r2SCAN predicts that an O atom (bonded to 2 Ga and 1 Zn; 3.40 Å from the defect) at an O vacancy holding one H (charge -1; as H on metal; the missing O was bonded to 2 In, 1 Ga and 1 Zn; nearest metals Zn at 1.6 Å, Ga at 2.2 Å, In at 2.4 Å, Ga at 3.1 Å and In at 3.3 Å) in InGaZnO$_4$ in the amorphous state (remark: such values missed their lab check; a learned potential made the glass; metals trap two of the electrons, and in HSE06 such forms are almost never as stable as charge +1) has a C_Q (e²qQ/h) of ¹⁷O of 3.90 MHz and a quadrupolar asymmetry parameter η$_Q$ of 0.20.
r2SCAN gives an O atom (bonded to 2 In and 1 Zn; 3.94 Å from the defect) at interstitial H (charge -1; as a hydroxyl; nearest metals Zn at 2.3 Å, Zn at 2.4 Å, In at 2.5 Å, In at 2.7 Å and In at 3.3 Å) in amorphous In-Ga-Zn oxide (In:Ga:Zn = 2:1:2) (remark: such values missed their lab check; a learned potential made the glass; metals trap two of the electrons, and in HSE06 such forms are almost never as stable as charge +1; includes a lasting rearrangement of the glass) a C_Q (e²qQ/h) of ¹⁷O of 3.59 MHz and a quadrupolar asymmetry parameter η$_Q$ of 0.33.
r2SCAN gives an O atom (bonded to 1 In and 3 Zn; 2.96 Å from the defect) at an O vacancy holding one H (charge -1; as H on metal; the missing O was bonded to 1 In and 3 Zn; nearest metals Zn at 1.5 Å, Zn at 1.7 Å, Zn at 1.8 Å, Zn at 2.6 Å and Zn at 2.9 Å) in amorphous In-Zn-O with In:Zn = 1:3 (remark: such values missed their lab check; a learned potential made the glass; metals trap two of the electrons, and in HSE06 such forms are almost never as stable as charge +1; the sign means little, as η is near 1) a C_Q (e²qQ/h) of ¹⁷O of -1.50 MHz and a quadrupolar asymmetry parameter η$_Q$ of 0.99.
r2SCAN gives an O atom (bonded to 2 In and 2 Zn at 2.03 to 2.18 Å) in amorphous multicomponent oxide with In, Ga and Zn cations in a mole ratio of 5:1:6 (defect-free, quenched sample 3) (remark: such values missed their lab check; a learned potential made the glass) a C_Q (e²qQ/h) of ¹⁷O of 3.11 MHz and a quadrupolar asymmetry parameter η$_Q$ of 0.26.
r2SCAN predicts that an O atom (bonded to 4 In; 2.54 Å from the defect) at interstitial H (charge -1; as H on metal; nearest metals In at 1.9 Å, In at 1.9 Å, In at 2.7 Å, In at 2.7 Å and In at 3.4 Å) in In$_2$O$_3$ in the amorphous state (remark: such values missed their lab check; a learned potential made the glass; usually not the lowest form at this charge; includes a lasting rearrangement of the glass) has a C_Q (e²qQ/h) of ¹⁷O of -2.30 MHz and a quadrupolar asymmetry parameter η$_Q$ of 0.41.
HSE06 on r2SCAN geometries predicts that an O atom (bonded to 4 In; 3.55 Å from the defect) at interstitial H (charge +1; as a hydroxyl; nearest metals Zn at 2.4 Å, In at 2.6 Å, Ga at 2.6 Å, In at 2.7 Å and In at 2.8 Å) in amorphous multicomponent oxide with In, Ga and Zn cations in a mole ratio of 10:1:1 (remark: such values missed their lab check; a learned potential made the glass) has a C_Q (e²qQ/h) of ¹⁷O of -2.98 MHz.
LAK on r2SCAN geometries gives an O atom (bonded to 1 In and 3 Ga; 3.90 Å from the defect) at an O vacancy (charge 0; the missing O was bonded to 3 In and 1 Ga; nearest metals In at 1.7 Å, In at 2.0 Å, Ga at 2.2 Å, In at 2.7 Å and Ga at 3.3 Å) in amorphous In-Ga-O with In:Ga = 2:1 (remark: such values missed their lab check; a learned potential made the glass; includes a lasting rearrangement of the glass) a C_Q (e²qQ/h) of ¹⁷O of -2.21 MHz.
LAK on r2SCAN geometries gives an O atom (bonded to 4 In; 2.47 Å from the defect) at an O vacancy holding two H (charge 0; as two H on metals; the missing O was bonded to 3 In and 1 Zn; nearest metals Zn at 1.9 Å, In at 2.1 Å, In at 2.2 Å, In at 2.7 Å and Zn at 3.2 Å) in amorphous In-Zn-O with In:Zn = 1:1 (remark: such values missed their lab check; a learned potential made the glass) a C_Q (e²qQ/h) of ¹⁷O of 3.96 MHz.
LAK on r2SCAN geometries gives an O atom (bonded to 1 In and 2 Ga at 1.82 to 2.12 Å) in amorphous multicomponent oxide with In, Ga and Zn cations in a mole ratio of 1:3:2 (defect-free, quenched sample 1) (remark: such values missed their lab check; a learned potential made the glass) a C_Q (e²qQ/h) of ¹⁷O of 3.99 MHz.
LAK on r2SCAN geometries predicts that an O atom (bonded to 1 Ga and 3 Zn; 3.11 Å from the defect) at interstitial H (charge -1; as a hydroxyl; nearest metals Ga at 2.4 Å, Zn at 2.4 Å, Zn at 2.7 Å, Zn at 3.1 Å and Zn at 3.2 Å) in amorphous Ga-Zn-O with Ga:Zn = 1:1 (remark: such values missed their lab check; a learned potential made the glass; metals trap two of the electrons, and in HSE06 such forms are almost never as stable as charge +1; includes a lasting rearrangement of the glass) has a C_Q (e²qQ/h) of ¹⁷O of -1.71 MHz.
r2SCAN gives an O atom (bonded to 2 In and 2 Ga; 3.68 Å from the defect) at an O vacancy holding one H (charge -1; as H on metal; the missing O was bonded to 1 In and 2 Ga; nearest metals Ga at 1.4 Å, In at 1.9 Å, Ga at 2.1 Å, In at 3.4 Å and Ga at 3.5 Å) in amorphous multicomponent oxide with In, Ga and Zn cations in a mole ratio of 1:4:1 (remark: such values missed their lab check; a learned potential made the glass; metals trap two of the electrons, and in HSE06 such forms are almost never as stable as charge +1) a C_Q (e²qQ/h) of ¹⁷O of 2.82 MHz and a quadrupolar asymmetry parameter η$_Q$ of 0.39.
LAK on r2SCAN geometries predicts that an O atom (bonded to 2 In and 2 Zn; 3.55 Å from the defect) at an O vacancy holding one H (charge +1; as H on metal; the missing O was bonded to 2 In and 2 Zn; nearest metals In at 2.1 Å, Zn at 2.2 Å, Zn at 2.6 Å, In at 2.6 Å and Zn at 3.3 Å) in amorphous In-Zn-O with In:Zn = 2:1 (remark: such values missed their lab check; a learned potential made the glass) has a C_Q (e²qQ/h) of ¹⁷O of 2.62 MHz.
r2SCAN with semicore states gives an O atom (bonded to 2 In, 1 Ga and 1 Zn at 1.87 to 2.59 Å) in amorphous In-Ga-Zn oxide (In:Ga:Zn = 2:2:1) (defect-free, quenched sample 2) (remark: such values missed their lab check; a learned potential made the glass) a C_Q (e²qQ/h) of ¹⁷O of -3.23 MHz.
HSE06 on r2SCAN geometries gives an O atom (bonded to 1 In and 2 Zn; to 2 In and 2 Zn without the defect; 3.31 Å from the defect) at an O vacancy (charge +2; the missing O was bonded to 3 In; nearest metals In at 2.2 Å, In at 2.5 Å, Ga at 2.7 Å, Zn at 2.7 Å and Zn at 2.8 Å) in amorphous multicomponent oxide with In, Ga and Zn cations in a mole ratio of 2:1:1 (remark: such values missed their lab check; a learned potential made the glass; includes a lasting rearrangement of the glass) a C_Q (e²qQ/h) of ¹⁷O of 5.82 MHz.
HSE06 on r2SCAN geometries gives an O atom (neighbours Zn at 2.00 Å (which has 4 O), In at 2.11 Å (5 O), In at 2.19 Å (5 O), In at 2.40 Å (6 O); 3.39 Å from the defect) at an O vacancy holding one H (charge +1; as H on metal; the missing O was bonded to 4 In and 1 Zn; nearest metals Zn at 1.9 Å, In at 2.4 Å, In at 2.6 Å, In at 2.8 Å and In at 2.8 Å) in amorphous In-Zn-O with In:Zn = 5:1 (remark: such values missed their lab check; a learned potential made the glass) a C_Q (e²qQ/h) of ¹⁷O of -3.69 MHz and a quadrupolar asymmetry parameter η$_Q$ of 0.40.
r2SCAN gives an O atom (bonded to 3 Ga; 2.24 Å from the defect) at an O vacancy holding one H (charge +1; as H on metal; the missing O was bonded to 4 Ga; nearest metals Ga at 1.8 Å, Ga at 2.1 Å, Ga at 2.2 Å, Ga at 2.3 Å and Ga at 3.4 Å) in Ga$_2$O$_3$ in the amorphous state (remark: such values missed their lab check; a learned potential made the glass) a C_Q (e²qQ/h) of ¹⁷O of 5.57 MHz and a quadrupolar asymmetry parameter η$_Q$ of 0.70.
HSE06 on r2SCAN geometries predicts that an O atom (bonded to 2 In and 1 Ga; 3.38 Å from the defect) at interstitial H (charge -1; as a hydroxyl; nearest metals Zn at 2.5 Å, Ga at 2.9 Å, In at 2.9 Å, Ga at 2.9 Å and In at 3.0 Å) in amorphous multicomponent oxide with In, Ga and Zn cations in a mole ratio of 3:1:2 (remark: such values missed their lab check; a learned potential made the glass; it may ionize in a larger cell; metals trap two of the electrons, and in HSE06 such forms are almost never as stable as charge +1) has a C_Q (e²qQ/h) of ¹⁷O of 6.04 MHz.
HSE06 on r2SCAN geometries predicts that an O atom (bonded to 1 In and 2 Ga at 1.87 to 2.05 Å) in amorphous multicomponent oxide with In, Ga and Zn cations in a mole ratio of 4:1:1 (defect-free, quenched sample 3) (remark: such values missed their lab check; a learned potential made the glass) has a C_Q (e²qQ/h) of ¹⁷O of 4.96 MHz.
LAK on r2SCAN geometries gives an O atom (bonded to 2 Ga and 1 Zn; 2.72 Å from the defect) at an O vacancy holding two H (charge 0; as two H on metals; the missing O was bonded to 1 In and 2 Ga; nearest metals Ga at 1.8 Å, In at 2.1 Å, Ga at 2.5 Å, Zn at 3.3 Å and Ga at 3.4 Å) in amorphous In-Ga-Zn oxide (In:Ga:Zn = 2:3:1) (remark: such values missed their lab check; a learned potential made the glass) a C_Q (e²qQ/h) of ¹⁷O of 5.21 MHz.
r2SCAN gives an O atom (bonded to 3 Ga; 2.96 Å from the defect) at an O vacancy holding two H (charge 0; as two H on metals; the missing O was bonded to 1 In and 2 Ga; nearest metals Ga at 1.9 Å, Ga at 2.0 Å, In at 2.2 Å, In at 3.2 Å and Ga at 3.2 Å) in amorphous In-Ga-O with In:Ga = 1:1 (remark: such values missed their lab check; a learned potential made the glass) a C_Q (e²qQ/h) of ¹⁷O of 5.52 MHz and a quadrupolar asymmetry parameter η$_Q$ of 0.56.
HSE06 on r2SCAN geometries predicts that an O atom (bonded to 3 In at 2.13 to 2.20 Å) in amorphous In-Ga oxide (In:Ga = 3:1) (defect-free, quenched sample 4) (remark: such values missed their lab check; a learned potential made the glass) has a C_Q (e²qQ/h) of ¹⁷O of -3.70 MHz.
LAK on r2SCAN geometries gives an O atom (bonded to 4 In; 3.50 Å from the defect) at an O vacancy (charge 0; the missing O was bonded to 4 In; nearest metals In at 1.8 Å, In at 2.2 Å, In at 2.3 Å, In at 2.5 Å and In at 3.7 Å) in amorphous In-Ga-Zn oxide (In:Ga:Zn = 5:1:3) (remark: such values missed their lab check; a learned potential made the glass) a C_Q (e²qQ/h) of ¹⁷O of -0.42 MHz.
HSE06 on r2SCAN geometries gives an O atom (bonded to 1 In and 3 Zn; 3.42 Å from the defect) at an O vacancy (charge +2; the missing O was bonded to 1 Ga and 3 Zn; nearest metals Ga at 2.1 Å, Zn at 2.4 Å, Zn at 2.4 Å, Zn at 2.6 Å and Zn at 2.9 Å) in amorphous multicomponent oxide with In, Ga and Zn cations in a mole ratio of 1:3:6 (remark: such values missed their lab check; a learned potential made the glass; includes a lasting rearrangement of the glass) a C_Q (e²qQ/h) of ¹⁷O of -1.02 MHz.
r2SCAN with semicore states gives an O atom (bonded to 2 Ga and 1 Zn at 1.89 to 2.03 Å) in amorphous Ga-Zn-O with Ga:Zn = 2:1 (defect-free, quenched sample 1) (remark: such values missed their lab check; a learned potential made the glass) a C_Q (e²qQ/h) of ¹⁷O of 3.80 MHz.